Calculated properties

Compound & System & Method & Remark & Electric quadrupole coupling constant C_Q of the O-17 nucleus [MHz] \\
\hline
low-density a-InGaZnO4 (ρ = 5.53 g/cm³) & O atom (bonded to 1 Ga and 2 Zn; 3.42 Å from the defect) at interstitial H (charge +1; as a hydroxyl; nearest metals In at 2.6 Å, Zn at 2.7 Å, In at 2.8 Å, Ga at 3.0 Å and In at 3.1 Å) & HSE06 on r2SCAN geometries & such values missed their lab check; a learned potential made the glass & 3.86 \\